strontium vanadate fluorapatite (Sr<sub>5</sub>V<sub>3</sub>O<sub>12</sub>F), F<sub>O</sub> center, on the 12i (0.09, 0.34, 0.57) site | r2SCAN with HSE06 band edges (remark: further charges may be stable) | number of unpaired electrons (q = +1) 0.00 | number of unpaired electrons (q = 0) 1
Bi<sub>2</sub>O<sub>2</sub>(SeO<sub>4</sub>) [Ccce], F<sub>O</sub> center, Wyck. 8h, x/a = 0.25, y/b = 0, z/c = 0.01 | DD-RSH-CAM | transition level (+1/-1) above E<sub>v</sub> 3.17 eV | transition level (+1/-1) below E<sub>c</sub> 1.16 eV
bixbyite In2O3 [Ia-3], S on O's site | r2SCAN (remark: the host may rearrange around S_O(+4); S_O(+4) may not be converged) | metastable transition level (+4/+3) above E<sub>v</sub> 0.52 eV
Zn<sub>3</sub>BeS<sub>4</sub> [I-42m], (001) surface plane, terminated by a half-occupied layer of Zn, with 2 S beneath, from the bulk band edges | r2SCAN | electron affinity χ 2.44 eV
Bi2GeO5 [Cmc21], Bi on Ge's site | r2SCAN with HSE06 band edges | acceptor ionization energy (0/-1) 1.26 eV | acceptor level (0/-1) below E<sub>c</sub> 2.50 eV
Zn<sub>0.733</sub>Cr<sub>0.267</sub>Te [F-43m], random solid solution | r2SCAN+rVV10 | average Zn–Te nearest-neighbor distance 2.64 Å | average Cr–Te nearest-neighbor distance 2.69 Å
Lu2Sn2O7 [Fd-3m], F on O's site, site 48f at 0.41 0.12 0.12, in the growth that favours it most | r2SCAN with HSE06 band edges | formation energy at the VBM for charge state +1 -2.21 eV | formation energy at the VBM for charge state -1 5.33 eV
beta-Si<sub>3</sub>N<sub>4</sub>, (O<sub>N</sub>–Mg<sub>Si</sub>) defect complex | HSE06 (remark: the host may rearrange around O_N(0)) | E<sub>bind</sub> for neutral pair from neutral constituents (positive means attraction) 5.36 eV
monoclinic HfMo<sub>2</sub>O<sub>8</sub> [C2/c], Mo<sub>i</sub> center, under the most favorable growth conditions for the defect | r2SCAN with HSE06 band edges | formation energy at the VBM for charge state +6 -11.80 eV
Ti<sub>8</sub>C<sub>2</sub>N<sub>3</sub> [C2/m], (110) surface plane, terminated by 2 Ti, with CN beneath | r2SCAN | perpendicular relaxation of the outermost titanium atoms away from the slab's central plane -0.17 Å
Ag2CuGeS4 [I-4], (101) surface, ending in half a plane of Ag over S | r2SCAN | workfunction 5.74 eV
Y<sub>3</sub>Mg<sub>3</sub>PdGa<sub>2</sub> [P-62m], neutral V<sub>Ga</sub> center, Ga-rich | r2SCAN | formation enthalpy 2.18 eV
2H-AlN, (Ga<sub>Al</sub>–C<sub>N</sub>) defect complex | r2SCAN | E<sub>bind</sub> for C<sub>N</sub><sup>+1</sup> + Ga<sub>Al</sub><sup>0</sup> → (C<sub>N</sub>-Ga<sub>Al</sub>)<sup>+1</sup> (positive means attraction) 0.27 eV | E<sub>bind</sub> for C<sub>N</sub><sup>0</sup> + Ga<sub>Al</sub><sup>0</sup> → (C<sub>N</sub>-Ga<sub>Al</sub>)<sup>0</sup> (positive means attraction) 0.25 eV | E<sub>bind</sub> for C<sub>N</sub><sup>-1</sup> + Ga<sub>Al</sub><sup>0</sup> → (C<sub>N</sub>-Ga<sub>Al</sub>)<sup>-1</sup> (positive means attraction) 0.28 eV
MgRhTeO<sub>6</sub> [P-31c], (10-10) surface plane, terminated by TeO<sub>2</sub> (out of RhTeO<sub>4</sub>), with RhO<sub>2</sub> (out of RhTeO<sub>4</sub>) and Mg<sub>2</sub>O<sub>4</sub> beneath | r2SCAN | perpendicular relaxation of the outermost oxygen atoms away from the slab's central plane -0.27 Å | perpendicular relaxation of the outermost tellurium atoms away from the slab's central plane -0.06 Å
BaMgSi [Pnma], (100) surface, ending in Ba over Mg, from the bulk band edges | HSE06 (remark: The ionisation energy lies outside the usual range, so it may be wrong) | electron affinity χ 1.39 eV
Y<sub>3</sub>SiTe<sub>2</sub> [Immm], (011) surface plane, Te-terminated, with Y beneath | r2SCAN+rVV10 | workfunction 4.59 eV
Dy<sub>3</sub>CuGeSe<sub>7</sub> [P6<sub>3</sub>], Mg<sub>Dy</sub> center, under the most favorable growth conditions for the defect | r2SCAN with HSE06 band edges (remark: further charges may be stable) | formation energy at the VBM for charge state 0 1.33 eV | formation energy at the VBM for charge state -1 1.76 eV
Cs<sub>3</sub>CoCl<sub>5</sub> [I4/mcm], (101) surface plane, terminated by a half-occupied layer of Cl, with Cl and Cs beneath, from the bulk band edges | r2SCAN+U+rVV10 | VBM depth below vacuum 6.80 eV
Y<sub>3</sub>CuGeS<sub>7</sub> [P6<sub>3</sub>] | r2SCAN | calculated min. direct gap 2.13 eV [experiment: band gap = 2.12 eV (hexagonal, approximate value)]
Fe<sub>8</sub>Al<sub>2</sub>Si [C2/m], neutral V<sub>Al</sub> center, Al-rich | r2SCAN | unrelaxed defect formation energy 2.97 eV | ΔM<sub>tot</sub> 1.4 μ_B
ordered Zr<sub>0.75</sub>Ti<sub>0.25</sub>Zn<sub>2</sub> [R3m], (01-12) surface plane, ZrTi-terminated, with 2 Zn beneath | r2SCAN | workfunction 3.78 eV
chalcopyrite-ordered GaSb<sub>0.5</sub>As<sub>0.5</sub>, single As ↔ Sb site swap, charge: 0 | r2SCAN+rVV10 | antisite pair formation energy (nearby sites) 0.14 eV
Ba<sub>4</sub>Ti<sub>3</sub>O<sub>10</sub> [Fmm2], (010) surface plane, BaO-terminated, with TiO<sub>2</sub> beneath | r2SCAN | specific surface energy 0.42 J m⁻²
CrNbN [P4/nmm], (111) surface plane, NbN-terminated, with Cr beneath | r2SCAN | perpendicular relaxation of the outermost niobium atoms away from the slab's central plane -0.08 Å | perpendicular relaxation of the outermost nitrogen atoms away from the slab's central plane 0.09 Å
LaInS3 [Pnma], F on S's site, site 4c at 0.35 0.25 0.51 | r2SCAN with HSE06 band edges | donor level (+1/0) above E<sub>v</sub> 1.78 eV | donor ionization energy (+1/0) 0.01 eV
YSc<sub>5</sub>N<sub>6</sub> [C2/m], Zr<sub>Sc</sub> center, 4h site at (0, 0.17, 0.5), under the most favorable growth conditions for the defect | r2SCAN with HSE06 band edges (remark: further charges may be stable; Its formation energy is below zero at every Fermi level, so either the crystal takes up this defect in bulk, or a competing phase that would limit it isn't listed) | defect formation enthalpy with the Fermi energy at midgap -0.90 eV
CuHg2BSe4 [I-4], (110) surface, ending in Se over CuHg | r2SCAN | workfunction 5.22 eV
wurtzite GaN [P6<sub>3</sub>mc], (F<sub>i</sub>–C<sub>Ga</sub>) defect complex | HSE06 (remark: C_Ga–F_i can rearrange into a lower defect; shallow levels aren't counted) | most negative stable charge state 0 e
Bi<sub>3</sub>Ga<sub>5</sub>O<sub>12</sub> [Ia-3d], Bi<sub>Ga</sub> center, Wyckoff site 16a, (x, y, z) = (0, 0, 0), atomic chemical potentials minimizing the defect formation energy | r2SCAN with HSE06 band edges (remark: further charges may be stable) | formation energy at the VBM for charge state +2 -1.66 eV | formation energy at the VBM for charge state +1 -0.07 eV | formation energy at the VBM for charge state 0 1.24 eV
As<sub>2</sub>Se<sub>2</sub>S [C2/m], (201) surface plane, Se-terminated, with S beneath | r2SCAN+rVV10 | specific surface energy 0.20 J m⁻²
Pb5Ti5O14 [P1], Ti vacancy, site 1a at 0.62 0.96 0.8, in the growth that favours it most | r2SCAN with HSE06 band edges (remark: further charges may be stable; Its formation energy is below zero at every Fermi level, so either the crystal takes up this defect in bulk, or a competing phase that would limit it isn't listed) | formation energy at the VBM for charge state +2 -3.78 eV | formation energy at the VBM for charge state 0 -2.72 eV | formation energy at the VBM for charge state -2 -1.21 eV
1:2 ordered perovskite Ba<sub>3</sub>MgTa<sub>2</sub>O<sub>9</sub>, Li<sub>Mg</sub> center | r2SCAN with HSE06 band edges | zero-phonon line energy E<sub>ZPL</sub> for capture of an electron by the defect with charge 0 4.19 eV | lattice reorganization energy λ (e⁻ capture, initial q = 0) 1.28 eV | mean phonon energy of the q → q − 1 electron-capture transition with q = 0 52 meV | lower-bound estimate of the Huang–Rhys parameter S for electron trapping in charge state 0 24.6 | classical barrier height E<sub>b</sub> for radiationless electron capture at defect charge 0 1.65 eV | peak emission energy E<sub>em</sub> for electron capture at charge 0 (if radiative) 2.91 eV